Calculated properties

Calculations on InPdCoZr [F-43m, no. 216] with DFT (PBEsol) yield an atomic volume of 16.3 Å3/atom. Calculations on Hf2InFeO6 [Pca21, no. 29] with r2SCAN+U yield an atomic volume of 13.6 Å3/atom. With r2SCAN+rVV10, we obtain for HfAg2SiO5 [P21/c, no. 14] an atomic volume of 12.9 Å3/atom. With DFT (r2SCAN), we obtain for Mn3Y2S3Cl6 [R-3c, no. 167] an atomic volume of 28.4 Å3/atom. Calculations on ScMnInBi3 [P3m1] with r2SCAN+rVV10 yield an atomic volume of 27.1 Å3/atom. Calculations on BiTlTe2 [R-3m, no. 166] with DFT (r2SCAN) yield an atomic volume of 35.9 Å3/atom. With DFT (r2SCAN), we obtain for WZrB3 [Cmcm, no. 63] an atomic volume of 10.2 Å3/atom. Calculations on ArSe2 [C2/c, no. 15] with r2SCAN+rVV10 yield an atomic volume of 33.6 Å3/atom. With DFT (r2SCAN), we obtain for AgCaTe2 [P1, no. 1] an atomic volume of 29.5 Å3/atom. Calculations on WCr2Se5 [P63, no. 173] with r2SCAN+rVV10 yield an atomic volume of 21.2 Å3/atom. Calculations on Ti2Mn3Si [P63/mmc] with DFT (PBEsol) yield an atomic volume of 12.4 Å3/atom. With r2SCAN+rVV10, we obtain for Zn5CN2 [I-4m2, no. 119] an atomic volume of 11.8 Å3/atom.